Calculated properties

Within rev-vdW-DF2, the H adatom on Cu(100) (most favorable site of the most weakly adsorbed atom at a surface coverage of 10.2 H atoms per nm² (6 per supercell), the rest left on the surface) (remark: metastable, as a structure with another adatom moved lies lower) is found to have a max. host atom displacement (combined effect of all H in the cell) of 0.10 Å and a lattice distortion energy of the host per cell, induced by all H atoms together of 0.17 eV.

the N adatom on Mo(100) (most favorable site of the most weakly adsorbed atom at a surface coverage of 5.0 N atoms per nm² (4 per supercell), the rest left on the surface) was studied in rev-vdW-DF2, where its max. host atom displacement (combined effect of all N in the cell) equals 0.35 Å and its lattice distortion energy of the host per cell, induced by all N atoms together equals 1.70 eV.